crystal & case & method & remark & result \\
\hline
slab model of the orthorhombic Pca21 ZrO₂ (001) surface (free-standing, 6 cation layers) & polar axis c, with 1 × (Cl⁻ added on the positive face and H⁺ added on the negative face) per 27 Å² cell & r2SCAN+rVV10 & not checked against measurements & normalised mid-film polar displacement δ/δ_bulk along the bulk displacement direction 111 %; in-plane polar displacement of cations relative to anions at the film centre (magnitude) 0.018 Å; cation off-centering with respect to the anion sublattice in the middle of the film, toward the positive face 0.321 Å \\
slab model of the orthorhombic Pca21 Hf₀.₅Zr₀.₅O₂ (111) surface (free-standing, 5 cation layers) & polar axis c, Hf and Zr in alternate planes, 1×2 cell, with 1 × (O²⁻ added on the positive face and O²⁻ taken off on the negative face) per 91 Å² cell & r2SCAN+rVV10 & not checked against measurements & normalised mid-film polar displacement δ/δ_bulk along the bulk displacement direction 104 %; in-plane polar displacement of cations relative to anions at the film centre (magnitude) 0.242 Å; cation off-centering with respect to the anion sublattice in the middle of the film, toward the positive face 0.180 Å \\
slab model of the orthorhombic Pca21 HfO₂ (101) surface (free-standing, 8 cation layers) & polar axis c, with 1 × (O replaced by N on the positive face and O replaced by F on the negative face) per 36 Å² cell & r2SCAN+rVV10 & not checked against measurements & normalised mid-film polar displacement δ/δ_bulk along the bulk displacement direction 98 %; in-plane polar displacement of cations relative to anions at the film centre (magnitude) 0.185 Å; cation off-centering with respect to the anion sublattice in the middle of the film, toward the positive face 0.212 Å \\
isolated GaN(112̄0) slab of 7 cation planes built from the P6_3mc wurtzite phase & bare & r2SCAN+rVV10 & not checked against measurements & normalised mid-film polar displacement δ/δ_bulk along the bulk displacement direction 102 %; in-plane polar displacement of cations relative to anions at the film centre (magnitude) 0.653 Å; magnitude of the out-of-plane cation–anion polar displacement at the film center 0.000 Å \\